First-principles data

Calculations on vacancy-mediated iron diffusion on the lanthanum sublattice in hexagonal lanthanum oxide (path: the lowest for long-range travel within one plane, charge -3) with r²SCAN (remark: not checked against measurements) yield a migration barrier of 1.49 eV. Calculations on diffusion of the Co self-interstitial along the Σ3 (112)[1-10] symmetric tilt grain boundary in fluorite CoSi2 with RPBE (remark: not checked against measurements; not relaxed in its magnetic state) yield a migration barrier along [1-10] of 1.63 eV. Calculations on paired Al and Re vacancies in Al6Re (space group Cmcm) with r²SCAN (remark: this method missed its lab check on diffusion in compounds; a lower path may exist; may depend on the cell's size; uses lower magnetic states in which it wasn't relaxed) yield a migration energy along the c axis of 2.91 eV and an activation energy for diffusion along c (formation + migration), stoichiometric crystal at 300 °C of 4.83 eV. With HSE06 on r2SCAN geometries, we obtain for cobalt diffusion by exchange with a vacancy in vanadium aluminum carbide (V2AlC) (space group P6_3/mmc) (on Al's site, paired with a vacancy of Al) (remark: not checked against measurements; a hybrid on so coarse a k-mesh is unreliable in a metal; activation energies built on it missed their lab check) an Em in the (001) plane of 0.86 eV and a highest saddle-point energy for solute jumps, relative to the most stable solute–vacancy pair of 0.86 eV.